crystal  symmetry  system  method  result
Sb2 Sc1 Y1  R-3m  121Sb Mössbauer spectroscopy  r2SCAN+rVV10  isomeric shift of Sb referred to InSb 1.37 mm/s; signed quadrupole coupling constant (QCC) of Sb -0.13 mm/s; electric field gradient Vzz at Sb 0.30 ×10²¹ V/m²; EFG asymmetry parameter η at the Sb site 0.00
Hf1 Mn2 O6 Ti1  R3  -  r2SCAN+U  net magnetization 0.0 Bohr magnetons per atom